Within the study of doping limits (r2SCAN, against HSE06's band edges), Hf2Sn3O10 [No. 65] is found to have an n-type dopability limit below the conduction-band minimum (CBM) of -1.33 eV.